Compound; Space group; Case; Functional; Remark; Result; experiment
WTiIr2Co4; Amm2, No. 38; -; DFT-PBE; -; density of states within about 0.2 eV of the Fermi level 0.756 states/eV per atom; -
ReSSe; P-3m1, No. 164; -; DFT-PBE; -; density of states within about 0.2 eV of the Fermi level 0.743 states/eV per atom; -
YP; Fm-3m, No. 225; -; revPBE; -; density of states within about 0.2 eV of the Fermi level 0.106 states/eV per atom; -
SbGaAs2; P-4m2; -; PW91; -; "density of states within about 0.2 eV of the Fermi level 0.468 states/eV per atom; mean Fermi velocity 4.841 10⁵ m/s"; -
Ag5PdSn2; Pmm2, No. 25; -; DFT-r2SCAN; -; density of states within about 0.2 eV of the Fermi level 0.277 states/eV per atom; -
WReS3Se; P3m1, No. 156; -; DFT (LDA); -; "density of states within about 0.2 eV of the Fermi level 0.548 states/eV per atom; spin polarisation near the Fermi level 5.41 %; largest spin moment on one atom 0.325 μB"; -
Eu2GaAl3; R-3m, No. 166; -; DFT-PBE; doubtful; "density of states within about 0.2 eV of the Fermi level 1.115 states/eV per atom; spin polarisation near the Fermi level 61.87 %"; -
SbBN2; P-6m2, No. 187; -; r²SCAN+rVV10; -; "density of states within about 0.2 eV of the Fermi level 0.463 states/eV per atom; mean Fermi velocity 5.610 10⁵ m/s"; -
Ag3Cu3Sn2; Pm, No. 6; +0.75% equibiaxial strain in (001); vdW-DF-C09; -; density of states within about 0.2 eV of the Fermi level 0.238 states/eV per atom; -
TaNbB2; Amm2, No. 38; ε_[100] = +1%, uniaxial; DFT-PBE; -; "density of states within about 0.2 eV of the Fermi level 0.228 states/eV per atom; energy relative to the unstrained cell 1.527 meV/atom; uniaxial stress, positive in tension 4.525 GPa"; -
TaWN2; Imm2; -; DFT (LDA); -; "density of states within about 0.2 eV of the Fermi level 0.351 states/eV per atom; mean Fermi velocity 5.409 10⁵ m/s"; -
HfNbN2; P-6m2; +1% uniaxial strain along [11-20]; DFT-PBE; -; "density of states within about 0.2 eV of the Fermi level 0.361 states/eV per atom; mean Fermi velocity 4.463 10⁵ m/s; energy relative to the unstrained cell 1.457 meV/atom; uniaxial stress, positive in tension 4.309 GPa"; -
GaBNSb; Pmm2, No. 25; at a pressure of 6 GPa; revPBE; -; density of states within about 0.2 eV of the Fermi level 0.245 states/eV per atom; -
Sn2P; I41/amd, No. 141; +2.25% equibiaxial strain in (001); RPBE; -; density of states within about 0.2 eV of the Fermi level 0.385 states/eV per atom; -
LiCdAuSn; F-43m; on the lattice of LiMgAuSn; r²SCAN+rVV10; -; "density of states within about 0.2 eV of the Fermi level 0.203 states/eV per atom; mean Fermi velocity 11.24 10⁵ m/s"; -
Ti3VSi4; Pm, No. 6; at a pressure of 20 GPa; DFT (LDA); -; density of states within about 0.2 eV of the Fermi level 0.477 states/eV per atom; -
WMo3N4; Fmm2, No. 42; ε_[010] = +1.6%, uniaxial; DFT-PBEsol; -; "density of states within about 0.2 eV of the Fermi level 0.557 states/eV per atom; energy relative to the unstrained cell 4.089 meV/atom; uniaxial stress, positive in tension 8.228 GPa"; -
Li2RuAl; F-43m, No. 216; -; DFT-PBEsol; -; "density of states within about 0.2 eV of the Fermi level 0.380 states/eV per atom; mean Fermi velocity 5.773 10⁵ m/s; shear modulus (Hill average) 41.19 GPa; Young's modulus (Hill average) 107.3 GPa; elastic constant C11 116.9 GPa; elastic constant C12 77.07 GPa"; -
La2RuAlO6; P4/mmm, No. 123; -; DFT (LDA); -; density of states within about 0.2 eV of the Fermi level 0.351 states/eV per atom; -
IrCo5; C2/m, No. 12; ε_[100] = +1%, uniaxial; DFT-PBEsol; -; "density of states within about 0.2 eV of the Fermi level 1.365 states/eV per atom; spin polarisation near the Fermi level -38.54 %; largest spin moment on one atom 1.759 μB; energy relative to the unstrained cell 1.160 meV/atom; uniaxial stress, positive in tension 3.619 GPa"; -
MnFe2Pd3; Pmmm, No. 47; -; DFT-PBEsol; -; "density of states within about 0.2 eV of the Fermi level 0.617 states/eV per atom; spin polarisation near the Fermi level -54.03 %; largest spin moment on one atom 3.571 μB"; -
ScBiFe2O6; C2/m, No. 12; -; WC; -; "density of states within about 0.2 eV of the Fermi level 0.521 states/eV per atom; spin polarisation near the Fermi level -41.97 %; largest spin moment on one atom 1.641 μB"; -
NiCu3; P-6m2, No. 187; -; WC; -; "density of states within about 0.2 eV of the Fermi level 0.504 states/eV per atom; mean Fermi velocity 5.497 10⁵ m/s"; -
TaTi3Si2Ge2; Pmmm, No. 47; -; WC; -; density of states within about 0.2 eV of the Fermi level 0.607 states/eV per atom; -
CoAgSnSb; Pmn21, No. 31; -; DFT-r2SCAN; -; "density of states within about 0.2 eV of the Fermi level 0.394 states/eV per atom; spin polarisation near the Fermi level 11.41 %; largest spin moment on one atom 1.273 μB"; -
MgZr3; Pm-3m, No. 221; -; DFT-PBE; -; "density of states within about 0.2 eV of the Fermi level 1.108 states/eV per atom; mean Fermi velocity 2.442 10⁵ m/s; shear modulus (Hill average) 40.37 GPa; Young's modulus (Hill average) 103.7 GPa; elastic constant C11 119.0 GPa; elastic constant C12 61.09 GPa"; -
Sn2PbSi5; Pm; -; DFT-PBE; doubtful; density of states within about 0.2 eV of the Fermi level 0.032 states/eV per atom; -
CoPtNi2; P4mm; -; DFT-PBE; -; "density of states within about 0.2 eV of the Fermi level 1.326 states/eV per atom; mean Fermi velocity 2.749 10⁵ m/s; spin polarisation near the Fermi level -69.64 %; largest spin moment on one atom 1.820 μB; Drude plasma energy (mean over directions) 6.084 eV; Drude plasma energy (in the basal plane) 6.493 eV"; -
Pt; -; -; LAK; -; "density of states within about 0.2 eV of the Fermi level 1.852 states/eV per atom; mean Fermi velocity 4.066 10⁵ m/s; shear modulus (Hill average) 28.04 GPa; Young's modulus (Hill average) 80.53 GPa; elastic constant C11 245.4 GPa; elastic constant C12 191.8 GPa"; shear modulus 61 GPa (fcc), Young's modulus 168 GPa (isotropic), C11 346.7 GPa (single crystal, 300 K), C12 250.7 GPa (cubic, single crystal)
SiC; Cm, No. 8; [010] axis strained by +1.6%, remaining dimensions unchanged; GFN1-xTB (tight binding); doubtful: it relaxed to a cell whose proportions differ from the given one's by over 8%; "density of states within about 0.2 eV of the Fermi level 0.316 states/eV per atom; energy relative to the unstrained cell 2.281 meV/atom; uniaxial stress, positive in tension 3.956 GPa"; -
LiVNBr; P-6m2; -; PBE+D3(BJ); -; "density of states within about 0.2 eV of the Fermi level 0.420 states/eV per atom; spin polarisation near the Fermi level -3.88 %; largest spin moment on one atom 0.804 μB"; -
CuSnO2; -; nanosheet; DFT-PBEsol; doubtful; density of states within about 0.2 eV of the Fermi level 0.244 states/eV per atom; -